We ran LDA on tetragonal CaMgCu (I4mm) and found that its average volume per atom is 20.7 Å3/atom. We ran HSE06 on rhombohedral Cd2Fe3Si (R-3m) and found that its average volume per atom is 15.4 Å3/atom.